DFT results

A F atom occupying an O lattice site in alpha-quartz silica (in the q = -1 charge state) was studied in DFT-r2SCAN, where its Bader charge of Si (one atom 3.5 Å from the defect's centre) equals 3.23 e and its Bader charge of Si (one atom 4.2 Å from the defect's centre) equals 3.22 e.
Within DFT-r2SCAN, an As atom occupying a Si lattice site in β-silicon nitride [P63/m] (in the q = -3 charge state) is found to have a Bader charge of Si (one atom 3.9 Å from the defect's centre) of 3.07 e.
A surface Si atom (bonded to 4 Ni and Si, and to Cl of the adsorbate; level with the adsorbate-free surface's top heavy atom) beside intact adsorbed AlCl3 on bare NiSi(010), in the setting Pnma, whose b is the shortest axis (coverage 0.89 per nm²) was studied in r2SCAN on r2SCAN+rVV10 geometries (remark: the thin slab distorts; the surface is metastable, as it has a lower form), where its Bader charge of Si (ground state) equals 0.63 e and its Bader charge of Si (with the core hole, counting its charge) equals -0.12 e.
Within r2SCAN on r2SCAN+rVV10 geometries, a Si atom (bonded to O and 3 C) of intact adsorbed SiMe3(OEt) on hydroxylated monoclinic HfO2(-111) surface (2.3 terminal OH/nm², 2.3 bridging OH/nm²) (at a coverage of 0.76/nm²) is found to have a Bader charge of Si (ground state) of 2.88 e, a Bader charge of Si (with the core hole, counting its charge) of 2.11 e and an adsorbate's gain of Bader electrons with the core hole (which overstates the charge transfer) of 0.11.
A surface Si atom (bonded to 3 Co and 2 Si, and to C of the adsorbate; 0.1 Å below the adsorbate-free surface's top heavy atom) beside intact adsorbed CF3COOH on bare CoSi2(111) slab whose topmost trilayer is Si–Co–Si (at a coverage of 0.91/nm²) was studied in r2SCAN on r2SCAN+rVV10 geometries (remark: at best metastable, as a reacted form is lower), where its Bader charge of Si (ground state) equals 0.76 e and its Bader charge of Si (with the core hole, counting its charge) equals -0.15 e.
Within r2SCAN on r2SCAN+rVV10 geometries, a Si atom (in SiH; bonded to H, and to 3 Ru of the surface; one of 2 alike) of reacted Si2H6 (split into H2Si2 (on Ru) and 4 × H (on Ru)) on adsorbate-free Ru(0001) (at a coverage of 0.99/nm²) (remark: other products may be lower) is found to have a Bader charge of Si (ground state) of 1.44 e, a Bader charge of Si (with the core hole, counting its charge) of 0.32 e and an adsorbate's gain of Bader electrons with the core hole (which overstates the charge transfer) of 1.75.
A Si atom (bonded to H and 3 C) of intact adsorbed SiHMe3 on TiN(100) (clean surface) (at a coverage of 0.86/nm²) was studied in r2SCAN on r2SCAN+rVV10 geometries (remark: the hole is probably overscreened in this small cell), where its Bader charge of Si (with the core hole, counting its charge) equals 1.75 e and its adsorbate's gain of Bader electrons with the core hole (which overstates the charge transfer) equals 0.52.
As on Si's site next to N on C's site in 4H-SiC [P63mc] (4H polytype, charge 0, on the Si site with 4 C at 1.88 to 1.89 Å and the C site with 4 Si at 1.88 to 1.90 Å, atom: Si with 1 N at 1.77 Å and 3 C at 1.86 to 1.90 Å, 1.8 Å from the defect) was studied in DFT-r2SCAN, where its Bader charge of Si (ground state) equals 2.81 e and its change in the Bader charge of Si (from the perfect crystal) equals 0.07 e.
A surface Si atom (bonded to Cl and 2 Si, and to O of the adsorbate; 1.9 Å below the adsorbate-free surface's top heavy atom) beside reacted EtCOOH (inserted into a surface Si-Si bond) on (2×1)-reconstructed Si(100) surface with each dimer atom capped by one Cl (at a coverage of 0.85/nm²) was studied in r2SCAN on r2SCAN+rVV10 geometries (remark: other products may be lower), where its Bader charge of Si (ground state) equals 1.36 e and its Bader charge of Si (with the core hole, counting its charge) equals 0.63 e.
Within r2SCAN on r2SCAN+rVV10 geometries, a Si atom (bonded to 3 O and C) of intact adsorbed Si(nPr)(OMe)3 on adsorbate-free Cu(111) (at a coverage of 0.67/nm²) is found to have a Bader charge of Si (ground state) of 3.08 e, a Bader charge of Si (with the core hole, counting its charge) of 2.90 e and an adsorbate's gain of Bader electrons with the core hole (which overstates the charge transfer) of 0.31.
Within r2SCAN on r2SCAN+rVV10 geometries, a Si atom (bonded to 2 H and 2 Cl) of intact adsorbed SiH2Cl2 on Ir(111)-(2×2) with 0.25 ML of O in fcc sites (at a coverage of 0.98/nm²) (remark: at best metastable, as a reacted form is lower) is found to have a Bader charge of Si (ground state) of 2.72 e, a Bader charge of Si (with the core hole, counting its charge) of 1.78 e and an adsorbate's gain of Bader electrons with the core hole (which overstates the charge transfer) of 0.59.
Within r2SCAN on r2SCAN+rVV10 geometries, a Si atom (bonded to 2 H and 2 Cl) of intact adsorbed SiH2Cl2 on RuAl(110) (clean surface) (at a coverage of 1.00/nm²) (remark: at best metastable, as a reacted form is lower) is found to have a Bader charge of Si (ground state) of 2.72 e, a Bader charge of Si (with the core hole, counting its charge) of 1.70 e and an adsorbate's gain of Bader electrons with the core hole (which overstates the charge transfer) of 0.73.
Within r2SCAN on r2SCAN+rVV10 geometries, a Si atom (in SiH2; bonded to 2 H, and to O and Al of the surface) of reacted SiH2 (turned into H3OSi (with OH from the slab, on Al)) on a-Al2O3 with OH coverage of 7.2 nm⁻² (at a coverage of 0.90/nm²) (remark: one small patch, and a learned potential made the glass; the surface is metastable, as it has a lower form; other products may be lower) is found to have a Bader charge of Si (ground state) of 1.48 e, a Bader charge of Si (with the core hole, counting its charge) of 1.21 e and an adsorbate's gain of Bader electrons with the core hole (which overstates the charge transfer) of 0.41.
Substitutional Si in rhodium (Rh) [Fm-3m] was studied in DFT-r2SCAN, where its Bader charge of Si equals 0.64 e, its magnetic moment of Si equals 0.0 μB, its relaxation volume equals -1.7 Å³ and its shortest Si-Rh distance equals 2.66 Å.
H at an interstitial site complexed with a C atom occupying a N lattice site in sinoite (disilicon dinitride oxide) (charge 0, atom: Si with 1 O at 1.63 Å, 2 N at 1.72 to 1.73 Å and 1 C at 1.82 Å, 1.8 Å from the defect) was studied in DFT-r2SCAN, where its Bader charge of Si (ground state) equals 3.06 e and its change in the Bader charge of Si (from the perfect crystal) equals -0.07 e.
Within r2SCAN on r2SCAN+rVV10 geometries, a Si atom (in F3Si; bonded to 3 F, and to W of the surface) of reacted SiF4 (split into F3Si (on W) and F (on W)) on adsorbate-free W(110) (at a coverage of 0.88/nm²) (remark: other products may be lower) is found to have a Bader charge of Si (ground state) of 2.00 e, a Bader charge of Si (with the core hole, counting its charge) of 1.86 e and an adsorbate's gain of Bader electrons with the core hole (which overstates the charge transfer) of 0.92.